Computed values

Ba2AgGa4Ge3 [P-4m2], neutral Ga vacancy (site 1 of 3), 30-atom cell by DFT (PBEsol) -> density of electronic states g(E) within roughly 0.4 eV on either side of the Fermi level 0.344 states/eV per atom